DFT results

[transition-state theory on rev-vdW-DF2//r2SCAN+rVV10] Al(111) surface, no adsorbates or surface termination groups, reaction NH2* → NH* + H* (ligand's decomposition on a metal; following NH3 → NH2* + H), surface cell area 1.10 nm² (remark: not checked against measurements): log10 of the rate constant of crossing the barrier in s⁻¹ (100 °C) = -0.4, log10 of the rate constant of crossing the barrier in s⁻¹ (200 °C) = 2.4, log10 of the rate constant of crossing the barrier in s⁻¹ (300 °C) = 4.3, log10 of the rate constant of crossing the barrier in s⁻¹ (400 °C) = 5.6
[rev-vdW-DF2] α-cristobalite SiO2(101) with a single-silanol density of 4.9 nm⁻², band of the O-H stretch of hydrogen-bonded OH bonded to Si (one mode per cell) at the reacting site after the step O-Hf(OMe)3* → O-HfH(OMe)2* + H2C=O (earlier: Hf(OMe)4 monomer binds at O-H and loses OMe as MeOH), 1.6 nm² supercell (remark: not checked against measurements; the product may have lower forms): infrared intensity (per cell, field normal to the surface) = 280 km/mol